First-principles data

Compound  Symmetry  System  Theory  Remark  Result
tetragonal Au3Cu2Ge  P4/mmm  Sb substituting for Ge, site fraction 1/4  r²SCAN-L  doubtful  DOS near EF (about ±0.4 eV) 0.337 states/eV per atom
tetragonal spinel ZnV2O4  -  Ru substituting for vanadium, site fraction 1/8  HSE06 hybrid DFT  -  DOS near EF (about ±0.4 eV) 0.002 states/eV per atom; net magnetic moment of the simulation cell (spin only) 1 μB; max. atomic spin moment ms 1.639 μB
Nb4Cu3  Cmmm  -  r²SCAN+D3(BJ)-ATM+SOC  -  DOS near EF (about ±0.4 eV) 0.851 states/eV per atom
triclinic Sn2S3Te  P1  -  r²SCAN+D3(BJ)  -  DOS near EF (about ±0.4 eV) 0.148 states/eV per atom
Au2Ag7Sn3  Amm2  -  HSE06 hybrid DFT  doubtful  DOS near EF (about ±0.4 eV) 0.275 states/eV per atom
L12 TaRh3  -  -  PBEsol+SOC  -  DOS near EF (about ±0.4 eV) 0.606 states/eV per atom
trigonal Ag8Cu  P-3m1  -  HISS  -  DOS near EF (about ±0.4 eV) 0.213 states/eV per atom
L12 VRh3  -  -  HSE06 hybrid DFT  -  DOS near EF (about ±0.4 eV) 0.424 states/eV per atom
Hf2PdNiSi4  Pm  neutral Pd-on-Si antisite (site 3 of 4), 32-atom cell  HSE06 hybrid DFT  -  DOS near EF (about ±0.4 eV) 0.366 states/eV per atom
rhombohedral Nb2Zn3Ga  R-3m  -  DFT (PBEsol)  -  DOS near EF (about ±0.4 eV) 0.449 states/eV per atom
monoclinic Fe5CoNi2  P2/m  far configuration  HSEsol  -  DOS near EF (about ±0.4 eV) 0.302 states/eV per atom; spin polarization near the Fermi level -29.89 %; net magnetic moment of the simulation cell (spin only) 36.68 μB; max. atomic spin moment ms 3.152 μB
rhombohedral Ti2Ta2Ru3Cu  R3m  Ag substituting for Cu, site fraction 1/4  r2SCAN meta-GGA  -  DOS near EF (about ±0.4 eV) 0.657 states/eV per atom
ZrPt3Se5Te3  P3m1  -  r2SCAN meta-GGA  -  DOS near EF (about ±0.4 eV) 0.314 states/eV per atom
orthorhombic BaCa2Au2  Cmc21  neutral Au vacancy (7-fold site), 30-atom supercell  WC  -  DOS near EF (about ±0.4 eV) 0.681 states/eV per atom
orthorhombic Ba5In2Sn  Fmmm  neutral In antisite on the Sn site, 32-atom supercell  HISS  -  DOS near EF (about ±0.4 eV) 0.838 states/eV per atom
trigonal Ni2AgTe3  P-3m1  -  HSE12s  -  DOS near EF (about ±0.4 eV) 0.177 states/eV per atom
orthorhombic Ti3Ta2NbRu6  Fmm2  vanadium substituting for Ti (site 3 of 3), site fraction 1/6  DFT (PBEsol)  -  DOS near EF (about ±0.4 eV) 1.069 states/eV per atom; spin polarization near the Fermi level 9.82 %; net magnetic moment of the simulation cell (spin only) 1.994 μB; max. atomic spin moment ms 1.198 μB
monoclinic Ca4MgNbO6  C2/m  -  optB86b-vdW  -  DOS near EF (about ±0.4 eV) 0.435 states/eV per atom
tetragonal Ta4Nb3V  P4/mmm  neutral Nb vacancy (14-fold site), 32-atom supercell  DFT (PBEsol)  -  DOS near EF (about ±0.4 eV) 1.359 states/eV per atom
tetragonal TiPd2  I4/mmm  Na substituting for Ti, site fraction 1/9  r2SCAN meta-GGA  -  DOS near EF (about ±0.4 eV) 0.624 states/eV per atom
tetragonal La9AlSn2  P4/mmm  neutral Al antisite on the La site (site 1 of 4), 24-atom supercell  DFT (PBEsol)  -  DOS near EF (about ±0.4 eV) 1.114 states/eV per atom
rhombohedral Ti3W3Al2  R32  Ta substituting for W, site fraction 1/12  HSE06 hybrid DFT  -  DOS near EF (about ±0.4 eV) 0.672 states/eV per atom
orthorhombic PuSi  Pnma  Ge substituting for Si, x_Ge = 6.25%  DFT-LDA  -  DOS near EF (about ±0.4 eV) 2.903 states/eV per atom; spin polarization near the Fermi level 79.60 %; net magnetic moment of the simulation cell (spin only) 90.53 μB; max. atomic spin moment ms 4.913 μB
trigonal LaZnIn  P31m  -  DFT (PBEsol)  -  DOS near EF (about ±0.4 eV) 0.689 states/eV per atom